First-principles data

Task: estimate the DFT-HSE06 result for MgPtGa (space group P-6m2) (remark: doubtful: it includes the strain energy of another functional's geometry).
Answer: E − E(I4mm) -21.95 meV atom⁻¹

Q: What does DFT-PBEsol give for CuCo2Sn2 (space group Pmma) ((100) in-plane biaxial strain of -0.8%)?
A: The density of states within about 0.2 eV of the Fermi energy is 0.656 states/eV per atom, the spin polarization near the Fermi level is -17.24 %, the largest local magnetic moment (spin contribution) is 0.358 μ_B, the strain energy E_s is 2.006 meV atom⁻¹ and the mean biaxial stress (tension positive) is -2.490 GPa.

Q: What does DFT-HSE06 give for Mg2Pb3S3Se2 (space group Imm2)?
A: The a-axis length is 4.019 angstrom, the b is 5.856 angstrom, the unit cell dimension c is 20.65 angstrom, the theoretical density is 6.318 g/cm³, the mean NN distance is 2.751 angstrom and the shortest Pb nearest-neighbour distance is 2.813 angstrom.

Q: What does r2SCAN+rVV10 give for Pb2HfNbO6 (space group I4mm)?
A: The density of states within about 0.2 eV of the Fermi energy is 0.430 states/eV per atom.